Simulation summary

Within HSEsol, Pd9AlIn2 (space group Immm) (+2.4% biaxial strain in the (001) plane) is found to have an electronic DOS in a window of about ±0.4 eV centered on the Fermi energy of 0.291 states/eV per atom, an energy relative to the unstrained structure of 8.810 meV per atom and a mean in-plane stress (negative in compression) of 3.437 GPa. Within SevenNet-l3i5 (machine-learned potential), tetragonal CuSr2 (space group I4/mmm) is found to have a c44 of 10.77 GPa, a polycrystalline Poisson's ratio ν (Hill average) of 0.250, a polycrystalline longitudinal sound velocity of 3.235 km/s, a polycrystalline shear wave velocity of 1.867 km/s and a Debye temperature from elastic constants of 188.0 K. Sr2Pt2GaGe (space group P4mm) was studied in r2SCAN meta-GGA, where its V/N equals 24.1 A^3/atom. TaBiO5 (space group P4/n) was studied in r2SCAN meta-GGA (remark: doubtful: two programs disagree under PBEsol), where its static k value equals 56.4.